DFT results

HSE predicts that alpha-CsCl (space group Pm-3m) has a computed band gap of 6.5 eV. In experiments on it, the band gap is 8.4 eV (approximate, exciton absorption not clearly separated, optical absorption).

GGA-PBE predicts that the (110) surface of Fe2NiNO (space group I4mm) (7.9 Å film) has a work function of 4.4 eV.

HSEsol gives the (112̄0) surface of trigonal ordered Sc₀.₅In₀.₂₅Al₀.₂₅N (space group P3m1) (8.7 Å thin film) an ionization energy of 5.1 eV.

GGA-PBEsol gives the (112̄0) surface of trigonal HfTaNb₂N₄ (space group P3m1) (7.5 Å thin film) a computed band gap of 0.0 eV.

GGA-PBEsol gives substitutional N on the B site (N_B) (site 1 of 2) in monoclinic Ta₃V₃B₄ (space group P2/m) (12.5% N-doped) a density of states within about 0.4 eV of the Fermi level of 0.334 states/eV per atom.

GGA-PBE predicts that the (110) surface of tetragonal Ni₃Cu₂Al₅ (space group P4/mmm) (8.3 Å thin film) has a work function of 4.7 eV.

LDA predicts that a neutral H interstitial (Hᵢ) in monoclinic sodium bisulfide (space group P2₁/m) (supercell of 36 atoms) has a net spin moment of the cell of 0.999 μB and a largest spin moment on one atom of 0.231 μB.

HSE06@PBE predicts that the (100) surface of monoclinic Sb₂BiBrI₂ (space group P2₁) (8.7 Å thin film) has an electron affinity of 4.0 eV.

PET-OMat-S (machine-learned potential) predicts that substitutional Sb on the Se site (Sb_Se) (site 1 of 3) in trigonal SnPt₂Se₆ (space group P3̄m1) (1-in-24 replacement) (remark: doubtful: it includes the strain energy of another functional's geometry) has a substitution energy of 0.4 eV.

GFN1-xTB (tight binding) gives rhombohedral SnSi₆C₇ (space group R3m) a shear modulus (Hill average) of 125.7 GPa, a Young's modulus (Hill average) of 312.0 GPa, an elastic constant C11 of 397.3 GPa and an elastic constant C12 of 127.0 GPa.

GGA-PBEsol predicts that monoclinic SnGe₂O₆ (space group C2) has a mean electronic relative permittivity of 3.380 and a long-wavelength refractive index (mean over directions) of 1.838.

PW91 gives the (001) surface of monoclinic ordered W₀.₆Mo₀.₄ (space group C2/m) (14.9 Å thin film) (remark: doubtful: it includes the strain energy of another functional's geometry) a surface energy of 3.3 J/m².

PBE+D3(BJ) gives the (110) surface of 3C-silicon carbide (H-terminated 10.8 Å slab) a surface energy relative to the bulk and H2 molecules of 0.198 J/m².

LDA gives substitutional Pt on the Co site (Pt_Co) in orthorhombic CoCuSi₂ (space group Pmc2₁) (12.5% Pt-doped) a density of states within about 0.4 eV of the Fermi level of 0.317 states/eV per atom.

r²SCAN predicts that Cd substituting for Mg in a sheet of MgH2O2 (1 in 7) (remark: doubtful: it includes the strain energy of another functional's geometry) has a substitution energy of 4.0 eV.

GGA-PBE predicts that triclinic ordered LaB₂O₄Br₀.₅Cl₀.₅ (space group P1) (remark: doubtful) has a hole mass (harmonic mean over directions) of 2.157 m_e.

GGA-PBE predicts that W2B (space group I4/mcm) (under -2% of biaxial strain in the (001) plane) has a density of states within about 0.4 eV of the Fermi level of 0.546 states/eV per atom.

MEAM (force field) predicts that Mn2Fe3 (space group Fmmm) has a volume of 12 Å³ per atom.

EAM (force field) gives the (110) surface of Fe (space group Fm-3m) (10.8 Å film) a surface energy of 2.4 J/m². As measured, Fe (phase not stated) has a mean surface energy of 1.95 J/m² (solid-vapor surface).

GGA-PBE gives the (100) surface of orthorhombic ordered Ga₀.₄Al₀.₆P₀.₄As₀.₆ (space group Imm2) (8.0 Å thin film) an ionization energy of 5.4 eV.

r2SCAN+D3(BJ) predicts that orthorhombic ordered Cd₀.₅Zn₁.₅SO (space group Amm2) has a volume of 17 Å³ per atom.

PBE+D3 gives a neutral vacancy on the Ga sublattice (V_Ga) (site 3 of 3) in rhombohedral ordered In₀.₂₅Ga₀.₇₅P (space group R3m) (supercell of 32 atoms) a net spin moment of the cell of 1.013 μB and a largest spin moment on one atom of 0.454 μB.

SevenNet-l3i5 (machine-learned potential) gives Zn substituting for Ga in GaAl3O6 (space group R3) (1 in 4) a substitution energy of 2.4 eV.

GGA-PBEsol predicts that substitutional O on the N site (O_N) (site 2 of 2) in rhombohedral La₂Hf₃CN₄ (space group R3̄m) (25% O-doped) has a density of states within about 0.4 eV of the Fermi level of 0.261 states/eV per atom.